Relaxed structures from a DFT study of interstitial H near the interface of pseudomorphic Al0.5Ga0.5N on GaN(0001)

They can include metastable forms and reference structures, such as a clean host or a free molecule. Learned potentials proposed many of the starting structures, and made any amorphous part.

A periodic cell (Al40Ga120HN160, net moment 1 μB), relaxed in r2SCAN:
321
Lattice="12.7344 0 0 0 11.0283 0 0 0 25.6158" pbc="T T T"
N 0.008 1.841 0.723
N 3.188 1.841 0.674
N 6.375 1.838 0.734
N 9.556 1.838 0.684
N 1.6 4.595 0.674
N 4.785 4.599 0.723
N 7.969 4.598 0.693
N 11.155 4.598 0.728
N 0.007 7.352 0.68
N 3.189 7.357 0.732
N 6.377 7.357 0.692
N 9.562 7.356 0.73
N 1.6 10.113 0.723
N 4.779 10.111 0.681
N 7.969 10.113 0.73
N 11.148 10.11 0.681
Ga 1.604 0.925 1.345
Ga 4.774 0.918 1.338
Ga 11.145 0.917 1.337
Ga 0.015 3.68 1.347
Ga 3.187 3.676 1.334
Ga 6.379 3.681 1.348
Ga 9.556 3.674 1.341
Ga 1.593 6.429 1.337
Ga 4.788 6.438 1.347
Ga 7.964 6.434 1.344
Ga 0.002 9.188 1.335
Ga 6.368 9.193 1.341
Ga 7.972 0.924 1.353
Ga 11.157 6.438 1.35
Ga 3.194 9.197 1.35
Ga 9.564 9.196 1.351
N 1.597 0.92 3.299
N 4.775 0.918 3.295
N 7.964 0.92 3.306
N 11.144 0.917 3.295
N 0.006 3.676 3.301
N 3.185 3.675 3.293
N 6.372 3.677 3.303
N 9.553 3.674 3.298
N 1.593 6.43 3.295
N 4.78 6.434 3.302
N 7.961 6.433 3.3
N 11.148 6.434 3.303
N 0.001 9.188 3.293
N 3.188 9.192 3.303
N 6.368 9.191 3.298
N 9.556 9.191 3.304
Ga 0.003 1.837 3.929
Ga 3.187 1.839 3.933
Ga 6.368 1.837 3.93
Ga 9.555 1.838 3.935
Ga 1.596 4.594 3.933
Ga 4.777 4.594 3.929
Ga 7.963 4.595 3.934
Ga 11.146 4.594 3.93
Ga 0.004 7.352 3.933
Ga 3.186 7.351 3.929
Ga 6.37 7.353 3.935
Ga 9.554 7.352 3.932
Ga 1.593 10.109 3.929
Ga 4.778 10.11 3.935
Ga 7.961 10.108 3.933
Ga 11.147 10.109 3.933
N 3.183 1.836 5.889
N 6.365 1.835 5.888
N 9.55 1.835 5.89
N 12.733 1.835 5.886
N 1.591 4.592 5.888
N 4.774 4.592 5.887
N 7.958 4.592 5.89
N 11.141 4.592 5.887
N 0 7.349 5.888
N 3.182 7.349 5.886
N 6.366 7.35 5.89
N 9.549 7.349 5.889
N 1.59 10.106 5.886
N 4.775 10.107 5.89
N 7.957 10.106 5.889
N 11.142 10.106 5.888
Ga 1.59 0.915 6.52
Ga 4.774 0.916 6.522
Ga 7.957 0.916 6.522
Ga 11.141 0.916 6.52
Ga 3.183 3.673 6.522
Ga 6.365 3.673 6.521
Ga 9.549 3.673 6.521
Ga 12.733 3.673 6.52
Ga 1.591 6.43 6.521
Ga 4.773 6.43 6.521
Ga 7.957 6.43 6.522
Ga 11.141 6.43 6.521
Ga 3.182 9.187 6.52
Ga 6.366 9.187 6.523
Ga 9.549 9.187 6.522
Ga 12.733 9.188 6.52
N 1.586 0.913 8.478
N 4.77 0.914 8.477
N 7.952 0.913 8.479
N 11.136 0.913 8.475
N 3.178 3.671 8.477
N 6.36 3.671 8.479
N 9.544 3.671 8.476
N 12.728 3.671 8.477
N 1.587 6.428 8.476
N 4.77 6.427 8.479
N 7.953 6.428 8.477
N 11.136 6.428 8.477
N 3.178 9.184 8.477
N 6.362 9.184 8.477
N 9.544 9.185 8.479
N 12.728 9.185 8.475
Ga 3.179 1.833 9.109
Ga 6.36 1.833 9.113
Ga 9.545 1.833 9.11
Ga 12.726 1.831 9.108
Ga 1.587 4.59 9.109
Ga 4.768 4.589 9.113
Ga 7.953 4.59 9.111
Ga 11.134 4.589 9.109
Ga 3.178 7.346 9.111
Ga 6.362 7.347 9.111
Ga 9.543 7.346 9.112
Ga 12.729 7.347 9.107
Ga 1.585 10.101 9.11
Ga 4.771 10.103 9.109
Ga 7.952 10.103 9.113
Ga 11.137 10.104 9.109
N 3.176 1.83 11.065
N 6.356 1.831 11.07
N 9.542 1.831 11.064
N 12.719 1.827 11.063
N 1.583 4.588 11.064
N 4.762 4.586 11.072
N 7.949 4.589 11.066
N 11.126 4.587 11.066
N 3.175 7.342 11.069
N 6.359 7.345 11.067
N 9.538 7.344 11.069
N 12.726 7.346 11.06
N 1.581 10.095 11.066
N 4.769 10.101 11.063
N 7.947 10.101 11.072
N 11.134 10.103 11.063
Ga 1.579 0.908 11.688
Ga 4.767 0.907 11.703
Ga 7.949 0.913 11.699
Ga 11.129 0.91 11.707
Ga 3.171 3.666 11.707
Ga 6.356 3.67 11.702
Ga 9.536 3.667 11.707
Ga 12.72 3.667 11.687
Ga 1.58 6.427 11.701
Ga 4.767 6.424 11.702
Ga 7.948 6.425 11.708
Ga 11.133 6.427 11.694
Ga 3.177 9.182 11.697
Ga 6.356 9.181 11.709
Ga 9.542 9.184 11.698
Ga 12.721 9.18 11.705
N 1.602 0.918 13.636
N 0.007 3.681 13.635
N 11.161 6.444 13.646
N 3.206 9.196 13.65
N 4.738 0.886 13.666
N 7.976 0.931 13.653
N 11.095 0.892 13.673
N 3.134 3.644 13.675
N 9.501 3.649 13.671
N 6.381 3.688 13.657
N 1.548 6.412 13.663
N 4.796 6.438 13.658
N 7.918 6.408 13.672
N 6.326 9.162 13.676
N 9.57 9.201 13.651
N 12.688 9.161 13.67
Al 3.167 1.809 14.23
Al 1.562 4.59 14.229
Ga 6.354 1.832 14.272
Al 9.536 1.831 14.256
Ga 12.721 1.828 14.261
Ga 4.758 4.584 14.28
Al 7.944 4.59 14.256
Ga 11.125 4.588 14.26
Ga 3.174 7.341 14.271
Al 6.359 7.343 14.257
Ga 9.541 7.346 14.268
Al 12.721 7.342 14.252
Ga 1.58 10.093 14.262
Al 4.765 10.097 14.257
Ga 7.949 10.104 14.27
Al 11.13 10.101 14.255
N 3.126 1.764 16.11
N 1.505 4.575 16.109
N 7.908 4.576 16.149
N 12.688 7.319 16.147
N 11.099 10.081 16.15
N 0.013 1.841 16.222
N 9.502 1.814 16.152
N 6.379 1.853 16.235
N 11.144 4.607 16.215
N 6.33 7.325 16.15
N 3.205 7.351 16.232
N 9.571 7.366 16.228
N 1.607 10.096 16.218
N 4.732 10.075 16.154
N 7.98 10.125 16.228
N 4.763 4.588 16.258
Ga 3.096 3.621 16.702
Al 1.569 0.887 16.783
Ga 4.749 0.905 16.789
Al 7.948 0.92 16.798
Ga 11.117 0.904 16.796
Al 6.359 3.677 16.807
Ga 9.524 3.667 16.795
Al 12.702 3.667 16.782
Ga 1.571 6.411 16.786
Al 4.777 6.43 16.805
Ga 7.945 6.425 16.802
Al 11.134 6.426 16.79
Al 3.178 9.175 16.796
Ga 6.354 9.181 16.797
Al 9.545 9.189 16.793
Ga 12.711 9.167 16.794
N 2.725 3.4 18.586
N 1.558 0.84 18.678
N 7.983 0.952 18.692
N 6.502 3.703 18.693
N 12.67 3.678 18.676
N 11.171 6.445 18.687
N 4.877 6.555 18.69
N 3.214 9.193 18.693
N 9.581 9.213 18.688
N 4.723 0.903 18.753
N 11.088 0.884 18.756
N 9.524 3.651 18.755
N 1.559 6.39 18.752
N 7.943 6.426 18.769
N 12.68 9.137 18.754
N 6.353 9.211 18.759
H 3.593 3.904 18.968
Al 3.095 1.715 19.315
Al 9.539 1.836 19.329
Ga 12.716 1.822 19.318
Ga 6.362 1.858 19.338
Al 1.458 4.571 19.314
Al 8.012 4.603 19.343
Ga 11.116 4.598 19.337
Ga 3.204 7.336 19.337
Al 12.724 7.331 19.326
Al 6.411 7.415 19.342
Ga 9.57 7.367 19.334
Ga 1.573 10.054 19.333
Al 4.769 10.104 19.326
Ga 7.976 10.137 19.333
Al 11.133 10.097 19.328
Ga 5.056 4.768 19.448
N 3.149 1.819 21.204
N 9.522 1.823 21.225
N 1.566 4.57 21.203
N 7.952 4.584 21.236
N 12.71 7.325 21.22
N 6.356 7.356 21.235
N 4.745 10.095 21.221
N 11.115 10.087 21.222
N 0.034 1.854 21.285
N 6.405 1.867 21.301
N 11.184 4.616 21.299
N 3.23 7.368 21.299
N 9.596 7.377 21.298
N 1.625 10.12 21.296
N 8.003 10.139 21.297
N 4.885 4.658 21.398
Ga 3.207 3.685 21.832
Al 1.596 0.92 21.861
Ga 4.77 0.922 21.859
Al 7.972 0.928 21.868
Ga 11.138 0.912 21.861
Al 0.014 3.674 21.863
Al 6.418 3.68 21.909
Ga 9.562 3.672 21.877
Ga 1.596 6.424 21.858
Ga 7.967 6.438 21.876
Al 11.157 6.437 21.869
Al 4.807 6.476 21.909
Al 3.194 9.195 21.864
Ga 6.371 9.207 21.872
Al 9.564 9.198 21.868
Ga 12.729 9.179 21.865
N 1.636 0.943 23.754
N 4.749 0.905 23.819
N 8.005 0.944 23.762
N 11.117 0.9 23.821
N 0.049 3.698 23.756
N 3.165 3.662 23.802
N 6.431 3.694 23.792
N 9.532 3.659 23.832
N 1.569 6.414 23.818
N 7.936 6.419 23.834
N 4.824 6.478 23.792
N 11.189 6.456 23.762
N 3.228 9.216 23.759
N 6.343 9.181 23.829
N 9.595 9.214 23.762
N 12.707 9.17 23.823
Ga 0.013 1.842 24.388
Al 3.189 1.844 24.39
Ga 6.383 1.838 24.401
Al 9.558 1.838 24.402
Al 1.604 4.594 24.391
Ga 4.796 4.605 24.383
Al 7.976 4.599 24.416
Ga 11.163 4.601 24.393
Al 0.008 7.351 24.398
Ga 3.193 7.364 24.4
Al 6.38 7.364 24.415
Ga 9.569 7.36 24.395
Ga 1.604 10.116 24.388
Al 4.779 10.114 24.4
Ga 7.976 10.118 24.395
Al 11.149 10.11 24.399

A periodic cell (Al40Ga120HN160, charge +1), relaxed in r2SCAN:
321
Lattice="12.7344 0 0 0 11.0283 0 0 0 25.6158" pbc="T T T"
N 3.177 1.84 0.681
N 6.364 1.842 0.729
N 9.543 1.841 0.692
N 12.732 1.842 0.733
N 1.588 4.599 0.687
N 4.773 4.599 0.728
N 7.953 4.597 0.683
N 11.139 4.601 0.735
N 3.182 7.358 0.726
N 6.362 7.354 0.681
N 9.549 7.356 0.729
N 12.729 7.355 0.684
N 1.589 10.115 0.727
N 4.769 10.111 0.681
N 7.957 10.113 0.73
N 11.137 10.109 0.691
Ga 4.765 0.918 1.343
Ga 11.132 0.918 1.349
Ga 3.176 3.676 1.345
Ga 1.584 6.435 1.346
Ga 7.949 6.433 1.344
Ga 6.357 9.19 1.343
Ga 12.727 9.19 1.347
Ga 1.594 0.925 1.359
Ga 7.958 0.924 1.359
Ga 0.002 3.684 1.359
Ga 6.368 3.683 1.356
Ga 9.54 3.678 1.35
Ga 4.777 6.44 1.354
Ga 11.144 6.442 1.359
Ga 3.185 9.197 1.355
Ga 9.55 9.195 1.36
N 1.592 0.922 3.308
N 4.771 0.92 3.298
N 7.958 0.922 3.308
N 11.139 0.92 3.302
N 0 3.679 3.308
N 3.18 3.676 3.299
N 6.367 3.679 3.306
N 9.547 3.677 3.303
N 1.588 6.434 3.3
N 4.775 6.436 3.305
N 7.955 6.434 3.299
N 11.143 6.437 3.308
N 3.183 9.194 3.305
N 6.363 9.191 3.298
N 9.55 9.193 3.309
N 12.731 9.191 3.301
Ga 3.183 1.84 3.941
Ga 6.364 1.839 3.937
Ga 9.549 1.84 3.942
Ga 12.732 1.839 3.938
Ga 1.591 4.598 3.94
Ga 4.773 4.597 3.936
Ga 7.957 4.598 3.941
Ga 11.14 4.597 3.938
Ga -0.001 7.354 3.942
Ga 3.181 7.354 3.936
Ga 6.366 7.354 3.939
Ga 9.548 7.353 3.938
Ga 1.59 10.11 3.938
Ga 4.774 10.111 3.939
Ga 7.955 10.11 3.937
Ga 11.142 10.111 3.941
N 0 1.838 5.894
N 3.184 1.838 5.895
N 6.367 1.838 5.892
N 9.551 1.838 5.896
N 1.592 4.595 5.895
N 4.775 4.595 5.892
N 7.959 4.596 5.895
N 11.142 4.595 5.894
N 0 7.353 5.896
N 3.183 7.352 5.892
N 6.368 7.352 5.893
N 9.55 7.352 5.893
N 1.591 10.109 5.893
N 4.776 10.11 5.894
N 7.959 10.109 5.893
N 11.143 10.11 5.896
Ga 1.591 0.919 6.527
Ga 4.776 0.919 6.526
Ga 7.959 0.919 6.526
Ga 11.143 0.919 6.527
Ga 0 3.676 6.527
Ga 3.184 3.676 6.526
Ga 6.367 3.676 6.525
Ga 9.551 3.676 6.527
Ga 1.592 6.433 6.526
Ga 4.775 6.433 6.525
Ga 7.959 6.434 6.526
Ga 11.142 6.433 6.527
Ga 0 9.19 6.527
Ga 3.183 9.19 6.526
Ga 6.368 9.19 6.525
Ga 9.55 9.19 6.526
N 1.593 0.917 8.486
N 4.778 0.918 8.482
N 7.962 0.917 8.484
N 11.145 0.918 8.484
N 0.001 3.674 8.486
N 3.185 3.675 8.483
N 6.369 3.675 8.483
N 9.553 3.675 8.483
N 1.593 6.431 8.482
N 4.777 6.432 8.483
N 7.961 6.432 8.482
N 11.144 6.431 8.486
N 0.002 9.189 8.484
N 3.185 9.188 8.484
N 6.37 9.188 8.48
N 9.552 9.188 8.485
Ga 0.001 1.836 9.116
Ga 3.187 1.837 9.112
Ga 6.37 1.837 9.112
Ga 9.554 1.837 9.113
Ga 1.594 4.594 9.112
Ga 4.777 4.594 9.112
Ga 7.962 4.595 9.112
Ga 11.143 4.593 9.116
Ga 3.184 7.349 9.113
Ga 9.551 7.35 9.115
Ga 0.003 7.35 9.112
Ga 6.37 7.351 9.111
Ga 1.593 10.107 9.115
Ga 4.779 10.107 9.108
Ga 7.96 10.107 9.114
Ga 11.145 10.108 9.112
N 0.002 1.834 11.079
N 3.191 1.837 11.071
N 6.372 1.835 11.072
N 9.558 1.837 11.071
N 1.595 4.594 11.07
N 4.778 4.592 11.073
N 7.966 4.594 11.07
N 11.144 4.59 11.078
N 0.005 7.348 11.071
N 3.184 7.345 11.073
N 9.552 7.348 11.077
N 6.373 7.35 11.069
N 1.593 10.104 11.077
N 4.783 10.105 11.065
N 7.961 10.105 11.075
N 11.147 10.108 11.07
Ga 1.598 0.916 11.695
Ga 4.782 0.913 11.698
Ga 7.965 0.917 11.696
Ga 11.144 0.915 11.708
Ga 0.005 3.675 11.699
Ga 3.186 3.676 11.702
Ga 6.373 3.675 11.695
Ga 9.552 3.672 11.708
Ga 1.593 6.428 11.708
Ga 4.781 6.431 11.696
Ga 7.96 6.429 11.708
Ga 11.146 6.43 11.699
Ga 3.192 9.185 11.69
Ga 6.37 9.185 11.706
Ga 9.555 9.188 11.697
Ga 12.733 9.184 11.703
N 3.226 9.199 13.646
N 1.634 0.931 13.66
N 4.759 0.894 13.666
N 7.999 0.933 13.653
N 11.119 0.898 13.683
N 0.036 3.689 13.661
N 3.158 3.661 13.671
N 6.404 3.692 13.652
N 9.524 3.655 13.681
N 1.565 6.41 13.681
N 4.813 6.448 13.653
N 7.932 6.412 13.678
N 11.177 6.446 13.658
N 6.343 9.167 13.676
N 9.587 9.205 13.655
N 12.703 9.164 13.674
Al 3.208 1.841 14.224
Ga 1.601 10.088 14.237
Al 4.784 10.104 14.248
Ga 0.008 1.834 14.257
Ga 6.378 1.837 14.258
Al 9.556 1.836 14.252
Al 1.598 4.591 14.256
Ga 4.784 4.594 14.262
Al 7.963 4.593 14.253
Ga 11.146 4.592 14.266
Al 0.004 7.346 14.253
Ga 3.191 7.345 14.263
Al 6.373 7.349 14.253
Ga 9.554 7.35 14.265
Ga 7.964 10.106 14.263
Al 11.146 10.104 14.252
N 3.19 1.823 16.116
N 4.748 10.085 16.149
N 0.056 1.836 16.242
N 9.527 1.817 16.155
N 6.41 1.856 16.22
N 1.561 4.566 16.163
N 4.811 4.61 16.228
N 7.931 4.575 16.154
N 11.178 4.605 16.236
N 6.338 7.329 16.152
N 12.705 7.329 16.155
N 3.217 7.36 16.229
N 9.583 7.367 16.229
N 1.632 10.095 16.2
N 7.992 10.123 16.227
N 11.114 10.089 16.157
Al 1.655 0.885 16.664
Ga 4.793 0.909 16.78
Al 7.966 0.915 16.78
Ga 11.142 0.911 16.774
Al 0.006 3.667 16.778
Ga 3.188 3.666 16.784
Al 6.377 3.677 16.787
Ga 9.542 3.67 16.792
Ga 1.588 6.424 16.794
Al 4.785 6.431 16.788
Ga 7.953 6.428 16.793
Al 11.147 6.436 16.783
Al 3.198 9.18 16.782
Ga 6.365 9.18 16.791
Al 9.554 9.189 16.789
Ga 12.73 9.181 16.784
N 1.821 0.894 18.579
H 1.226 1.721 18.646
N 4.793 0.89 18.747
N 7.976 0.928 18.678
N 0.017 3.69 18.698
N 6.401 3.698 18.686
N 4.806 6.456 18.686
N 11.173 6.472 18.683
N 3.21 9.221 18.683
N 9.58 9.213 18.687
N 11.046 0.894 18.755
N 3.153 3.648 18.755
N 9.512 3.658 18.762
N 1.554 6.408 18.759
N 7.925 6.416 18.757
N 6.334 9.164 18.754
N 12.697 9.186 18.753
Al 3.303 1.849 19.34
Ga 6.388 1.847 19.332
Al 9.469 1.837 19.331
Al 1.596 4.592 19.341
Ga 4.787 4.609 19.329
Al 7.944 4.601 19.331
Ga 11.108 4.655 19.336
Al 6.36 7.348 19.328
Ga 3.19 7.357 19.327
Ga 9.544 7.366 19.331
Al 12.73 7.354 19.329
Ga 1.59 10.085 19.338
Al 4.78 10.101 19.326
Ga 7.956 10.107 19.331
Al 11.122 10.094 19.338
Ga 12.334 2.021 19.513
N 3.147 1.821 21.212
N 9.506 1.82 21.222
N 1.55 4.576 21.227
N 7.918 4.577 21.221
N 6.327 7.333 21.22
N 12.694 7.34 21.219
N 4.735 10.092 21.217
N 11.098 10.092 21.226
N 6.394 1.861 21.292
N 12.73 1.871 21.337
N 4.801 4.617 21.289
N 11.168 4.62 21.293
N 3.209 7.378 21.287
N 9.576 7.374 21.29
N 1.613 10.144 21.28
N 7.984 10.131 21.291
Al 1.598 0.929 21.864
Ga 4.769 0.91 21.874
Al 7.949 0.922 21.875
Ga 11.085 0.889 21.921
Al 0.002 3.719 21.909
Ga 3.175 3.678 21.872
Al 6.366 3.684 21.869
Ga 9.529 3.678 21.876
Ga 1.581 6.439 21.869
Al 4.775 6.441 21.866
Ga 7.942 6.431 21.868
Al 11.14 6.449 21.873
Al 3.186 9.2 21.864
Ga 6.352 9.185 21.867
Al 9.542 9.191 21.872
Ga 12.717 9.189 21.873
N 1.618 0.95 23.75
N 4.734 0.903 23.823
N 7.989 0.944 23.763
N 11.097 0.9 23.848
N 0.03 3.707 23.78
N 3.144 3.661 23.822
N 6.398 3.701 23.759
N 9.512 3.66 23.826
N 1.553 6.419 23.821
N 7.92 6.417 23.822
N 4.805 6.459 23.757
N 11.174 6.46 23.761
N 3.211 9.219 23.754
N 6.327 9.174 23.821
N 9.581 9.215 23.761
N 12.695 9.177 23.823
Ga 0.001 1.847 24.408
Al 3.175 1.842 24.405
Ga 6.366 1.847 24.4
Al 9.534 1.843 24.419
Al 1.589 4.602 24.413
Ga 4.777 4.604 24.398
Al 7.949 4.598 24.406
Ga 11.137 4.608 24.409
Ga 3.185 7.362 24.396
Al 6.359 7.354 24.403
Ga 9.549 7.359 24.4
Al 12.728 7.354 24.407
Ga 1.592 10.119 24.398
Al 4.767 10.111 24.404
Ga 7.957 10.115 24.4
Al 11.132 10.103 24.418

A periodic cell (Al40Ga120HN160, charge +1), relaxed in r2SCAN:
321
Lattice="12.7344 0 0 0 11.0283 0 0 0 25.6158" pbc="T T T"
N 0.001 1.838 0.73
N 3.181 1.837 0.684
N 6.368 1.838 0.728
N 9.548 1.836 0.685
N 1.588 4.592 0.68
N 4.776 4.595 0.728
N 7.957 4.593 0.682
N 11.145 4.594 0.726
N 3.184 7.352 0.728
N 6.365 7.35 0.683
N 9.552 7.352 0.728
N 12.732 7.35 0.683
N 1.593 10.109 0.732
N 4.773 10.108 0.683
N 7.96 10.109 0.729
N 11.141 10.107 0.686
Ga 4.77 0.915 1.345
Ga 11.136 0.914 1.347
Ga 3.177 3.673 1.344
Ga 9.545 3.673 1.345
Ga 1.586 6.429 1.344
Ga 7.952 6.429 1.344
Ga 6.361 9.186 1.344
Ga 12.728 9.185 1.348
Ga 1.598 0.921 1.359
Ga 7.963 0.921 1.358
Ga 0.005 3.679 1.358
Ga 6.372 3.679 1.356
Ga 4.781 6.435 1.356
Ga 11.148 6.435 1.356
Ga 3.19 9.192 1.357
Ga 9.554 9.191 1.358
N 1.593 0.92 3.307
N 4.772 0.918 3.3
N 7.96 0.92 3.307
N 11.14 0.918 3.3
N 0.001 3.677 3.307
N 3.18 3.675 3.299
N 6.368 3.677 3.306
N 9.549 3.675 3.299
N 1.589 6.431 3.299
N 4.776 6.434 3.306
N 7.956 6.432 3.299
N 11.144 6.433 3.306
N 3.185 9.191 3.307
N 6.364 9.189 3.299
N 9.552 9.191 3.307
N 12.732 9.188 3.301
Ga 3.184 1.839 3.941
Ga 6.365 1.838 3.937
Ga 9.551 1.839 3.941
Ga 12.733 1.837 3.939
Ga 1.592 4.595 3.941
Ga 4.774 4.594 3.937
Ga 7.959 4.595 3.94
Ga 11.141 4.594 3.938
Ga 0 7.352 3.941
Ga 3.182 7.351 3.937
Ga 6.367 7.352 3.94
Ga 9.549 7.351 3.937
Ga 1.591 10.108 3.938
Ga 4.776 10.11 3.941
Ga 7.957 10.108 3.938
Ga 11.143 10.109 3.942
N -0.001 1.838 5.894
N 3.183 1.839 5.895
N 6.366 1.838 5.893
N 9.55 1.839 5.895
N 1.591 4.595 5.896
N 4.774 4.595 5.893
N 7.959 4.595 5.895
N 11.142 4.595 5.894
N 0 7.352 5.896
N 3.182 7.352 5.893
N 6.367 7.352 5.894
N 9.55 7.352 5.893
N 1.591 10.11 5.894
N 4.775 10.11 5.895
N 7.958 10.109 5.893
N 11.142 10.11 5.896
Ga 1.59 0.919 6.528
Ga 4.775 0.92 6.527
Ga 7.958 0.919 6.527
Ga 11.142 0.92 6.528
Ga 3.183 3.676 6.528
Ga 6.366 3.676 6.527
Ga 9.55 3.676 6.528
Ga 12.733 3.676 6.528
Ga 1.591 6.433 6.528
Ga 4.774 6.433 6.526
Ga 7.958 6.433 6.527
Ga 11.141 6.433 6.528
Ga -0.001 9.191 6.528
Ga 3.182 9.19 6.527
Ga 6.367 9.191 6.527
Ga 9.549 9.19 6.527
N 1.59 0.92 8.487
N 4.774 0.92 8.484
N 7.958 0.92 8.486
N 11.142 0.92 8.485
N 3.182 3.677 8.484
N 6.366 3.677 8.485
N 9.55 3.677 8.484
N 12.733 3.676 8.488
N 1.591 6.434 8.484
N 4.774 6.434 8.485
N 7.958 6.434 8.483
N 11.141 6.433 8.486
N -0.001 9.191 8.485
N 3.182 9.191 8.486
N 6.366 9.191 8.482
N 9.55 9.191 8.486
Ga 3.183 1.839 9.115
Ga 6.365 1.838 9.116
Ga 9.551 1.839 9.115
Ga 12.732 1.838 9.119
Ga 1.592 4.596 9.115
Ga 4.773 4.595 9.116
Ga 7.959 4.596 9.113
Ga 11.141 4.595 9.117
Ga 0 7.353 9.113
Ga 3.182 7.352 9.115
Ga 6.367 7.354 9.112
Ga 9.548 7.352 9.115
Ga 1.59 10.11 9.117
Ga 4.776 10.111 9.113
Ga 7.957 10.11 9.115
Ga 11.142 10.111 9.114
N 3.184 1.84 11.074
N 6.364 1.838 11.077
N 9.552 1.84 11.074
N 12.731 1.838 11.082
N 1.593 4.597 11.075
N 4.772 4.594 11.077
N 7.96 4.597 11.071
N 11.14 4.594 11.08
N 0.001 7.355 11.071
N 3.181 7.352 11.076
N 6.368 7.355 11.069
N 9.547 7.352 11.076
N 1.588 10.11 11.079
N 4.777 10.113 11.071
N 7.955 10.11 11.076
N 11.143 10.113 11.073
Ga 1.592 0.922 11.701
Ga 4.772 0.92 11.709
Ga 7.958 0.921 11.698
Ga 11.139 0.919 11.711
Ga 0.001 3.679 11.702
Ga 3.182 3.676 11.71
Ga 6.367 3.678 11.698
Ga 9.547 3.676 11.71
Ga 1.589 6.434 11.707
Ga 4.777 6.435 11.696
Ga 7.955 6.433 11.707
Ga 11.143 6.436 11.697
Ga 3.185 9.193 11.697
Ga 6.364 9.19 11.707
Ga 9.549 9.192 11.697
Ga 12.731 9.19 11.707
N 1.621 0.94 13.664
N 4.743 0.905 13.68
N 7.989 0.94 13.656
N 11.111 0.903 13.688
N 0.031 3.697 13.666
N 3.153 3.66 13.682
N 6.398 3.696 13.656
N 9.519 3.66 13.682
N 1.561 6.419 13.679
N 7.926 6.416 13.677
N 4.808 6.453 13.653
N 11.173 6.454 13.656
N 3.216 9.212 13.654
N 6.335 9.174 13.677
N 9.579 9.21 13.654
N 12.702 9.174 13.679
Ga 0 1.84 14.266
Al 3.185 1.841 14.257
Ga 6.367 1.841 14.266
Al 9.547 1.841 14.255
Al 1.596 4.602 14.252
Ga 4.778 4.599 14.265
Al 7.957 4.598 14.254
Ga 11.139 4.602 14.264
Al 0 7.355 14.251
Ga 3.189 7.356 14.259
Al 6.367 7.355 14.253
Ga 9.547 7.354 14.26
Ga 1.593 10.107 14.261
Al 4.777 10.113 14.252
Ga 7.957 10.113 14.264
Al 11.14 10.106 14.25
N 3.148 1.823 16.161
N 9.517 1.821 16.159
N 6.396 1.858 16.23
N 1.562 4.587 16.155
N 4.806 4.614 16.229
N 7.926 4.576 16.154
N 11.173 4.619 16.235
N 6.335 7.336 16.152
N 12.701 7.338 16.153
N 3.22 7.374 16.222
N 9.574 7.37 16.222
N 1.622 10.124 16.229
N 4.745 10.097 16.151
N 7.984 10.131 16.227
N 11.105 10.085 16.152
N 0.027 1.859 16.253
Al 1.6 0.915 16.772
Ga 4.77 0.917 16.795
Al 7.957 0.923 16.791
Ga 11.125 0.906 16.767
Al 0.007 3.689 16.75
Ga 3.18 3.678 16.79
Al 6.371 3.679 16.788
Ga 9.541 3.676 16.79
Ga 1.591 6.448 16.782
Al 4.784 6.438 16.787
Ga 7.948 6.429 16.791
Al 11.141 6.45 16.781
Al 3.197 9.194 16.777
Ga 6.359 9.188 16.793
Al 9.541 9.189 16.779
Ga 12.725 9.187 16.787
N 11.066 0.84 18.746
N 1.648 0.898 18.681
N 7.991 0.943 18.689
N 6.402 3.694 18.686
N 0.042 3.923 18.658
N 1.583 6.479 18.748
N 4.818 6.452 18.685
N 11.162 6.497 18.68
N 3.246 9.21 18.676
N 9.551 9.196 18.677
N 4.738 0.909 18.759
N 3.148 3.669 18.757
N 9.521 3.659 18.758
N 7.92 6.408 18.756
N 6.333 9.174 18.757
N 12.698 9.182 18.759
Al 3.186 1.848 19.337
Ga 6.372 1.846 19.331
Al 9.53 1.84 19.337
Ga 4.797 4.602 19.33
Al 7.944 4.591 19.328
Al 1.67 4.704 19.329
Ga 11.076 4.685 19.339
Ga 3.224 7.373 19.331
Al 6.364 7.352 19.328
Ga 9.53 7.361 19.331
Al 12.729 7.361 19.328
Ga 1.641 10.04 19.332
Al 11.088 10.034 19.328
Al 4.782 10.117 19.33
Ga 7.952 10.119 19.332
Ga 12.728 1.347 19.438
H 0.124 3.198 19.364
N 3.146 1.819 21.223
N 9.513 1.817 21.223
N 1.556 4.578 21.206
N 7.923 4.572 21.219
N 6.332 7.332 21.22
N 12.697 7.332 21.218
N 4.739 10.091 21.221
N 11.101 10.082 21.218
N 0.029 1.83 21.28
N 6.397 1.857 21.291
N 4.807 4.613 21.29
N 11.173 4.613 21.284
N 3.218 7.372 21.291
N 9.579 7.368 21.291
N 1.625 10.123 21.289
N 7.989 10.128 21.292
Al 1.626 0.909 21.893
Ga 4.771 0.913 21.869
Al 7.955 0.92 21.87
Ga 11.095 0.897 21.898
Al 0.005 3.688 21.865
Ga 3.179 3.674 21.868
Al 6.371 3.678 21.869
Ga 9.535 3.672 21.871
Ga 1.583 6.437 21.872
Al 4.783 6.436 21.869
Ga 7.945 6.426 21.869
Al 11.145 6.441 21.872
Al 3.197 9.19 21.875
Ga 6.357 9.183 21.868
Al 9.544 9.186 21.874
Ga 12.723 9.18 21.873
N 0.036 3.688 23.746
N 1.628 0.937 23.767
N 4.74 0.899 23.822
N 7.995 0.939 23.76
N 11.106 0.896 23.831
N 3.148 3.656 23.82
N 6.403 3.696 23.759
N 9.517 3.655 23.822
N 1.556 6.411 23.821
N 7.924 6.412 23.822
N 4.811 6.453 23.759
N 11.179 6.451 23.759
N 3.219 9.21 23.762
N 6.332 9.17 23.822
N 9.586 9.209 23.761
N 12.699 9.169 23.823
Ga 0.005 1.838 24.405
Al 3.184 1.838 24.409
Ga 6.372 1.841 24.398
Al 9.541 1.837 24.411
Al 1.589 4.591 24.403
Ga 4.781 4.598 24.397
Al 7.954 4.593 24.405
Ga 11.147 4.596 24.397
Al 6.364 7.35 24.405
Al 12.731 7.348 24.407
Ga 3.191 7.353 24.399
Ga 9.554 7.352 24.399
Ga 1.597 10.106 24.405
Al 4.773 10.107 24.406
Ga 7.962 10.111 24.399
Al 11.137 10.1 24.412
